{"formula": "ordered In0.375Ga0.625P0.875As0.125", "sg": "Cm, #8", "case": "Ge replacing Ga (site 2 of 5), 1 in 10", "xc": "DFT (r2SCAN)", "remark": "doubtful: the moment doesn't fit the electron count, so bands are partly filled on this k-mesh", "net μ_spin per cell [Bohr magnetons]": 0.556, "largest single-site spin moment (m_max) [Bohr magnetons]": 0.090}
{"formula": "MgH2OCl2", "sg": "Pnma, #62", "case": "Se replacing Cl (4-fold site), 12.5% Se", "xc": "DFT-PBEsol", "remark": "doubtful: the moment doesn't fit the electron count, so bands are partly filled on this k-mesh", "net μ_spin per cell [Bohr magnetons]": 0.668, "largest single-site spin moment (m_max) [Bohr magnetons]": 0.361}
{"formula": "cubic perovskite SrSiO3", "case": "Ir replacing Sr, 1 in 8", "xc": "TASK", "net μ_spin per cell [Bohr magnetons]": 3, "largest single-site spin moment (m_max) [Bohr magnetons]": 2.502}
{"formula": "In3GaAl4P8", "sg": "Pm", "case": "neutral P vacancy (site 2 of 8), 32-atom cell", "xc": "DFT (LDA)", "remark": "doubtful", "net μ_spin per cell [Bohr magnetons]": 0.001, "largest single-site spin moment (m_max) [Bohr magnetons]": 0.000}
{"formula": "ordered Ga0.25Al0.75P0.5As0.5", "sg": "R3m, #160", "case": "neutral vacancy on the Ga sublattice, 32-atom cell", "xc": "DFT (LDA)", "remark": "doubtful", "net μ_spin per cell [Bohr magnetons]": 0.132, "largest single-site spin moment (m_max) [Bohr magnetons]": 0.027}
{"formula": "ordered InTe0.5Se0.25S0.25", "sg": "R3m, #160", "case": "Bi replacing Te (site 1 of 2), 1 in 8", "xc": "r2SCAN+rVV10", "remark": "doubtful: the moment doesn't fit the electron count, so bands are partly filled on this k-mesh", "net μ_spin per cell [Bohr magnetons]": 0.556, "largest single-site spin moment (m_max) [Bohr magnetons]": 0.187}
{"formula": "NbCl3I", "sg": "C2/m, #12", "case": "Se replacing Cl (2-fold site), 1 in 18", "xc": "r2SCAN+D3(BJ)", "remark": "doubtful: the run may have ended in a false, metastable or unconverged electronic or spin state", "net μ_spin per cell [Bohr magnetons]": 0.002, "largest single-site spin moment (m_max) [Bohr magnetons]": 0.001}
{"formula": "Ba2UCoO6", "sg": "Fm-3m", "case": "S substituting for O, 1 in 24", "xc": "hybrid DFT (HSE06)", "net μ_spin per cell [Bohr magnetons]": 10, "largest single-site spin moment (m_max) [Bohr magnetons]": 2.579}
{"formula": "Ac2MnO2Se2", "sg": "P-1, #2", "case": "neutral O self-interstitial, 28-atom cell", "xc": "HLE17", "net μ_spin per cell [Bohr magnetons]": 0.006, "largest single-site spin moment (m_max) [Bohr magnetons]": 4.534}
{"formula": "orthorhombic SrGe2", "case": "neutral vacancy on the Ge sublattice (site 2 of 3), 24-atom cell", "xc": "DFT (LDA)", "net μ_spin per cell [Bohr magnetons]": 0.002, "largest single-site spin moment (m_max) [Bohr magnetons]": 0.000}
{"formula": "Cu2FeGeSe4", "sg": "Fmm2, #42", "case": "Bi replacing Ge, 1 in 4", "xc": "hybrid DFT (HSE06)", "net μ_spin per cell [Bohr magnetons]": 0.004, "largest single-site spin moment (m_max) [Bohr magnetons]": 3.455}
{"formula": "CsH6AsC2Se2", "sg": "C2/c, #15", "case": "neutral vacancy on the Cs sublattice, 48-atom cell", "xc": "MS1", "net μ_spin per cell [Bohr magnetons]": 1, "largest single-site spin moment (m_max) [Bohr magnetons]": 0.115}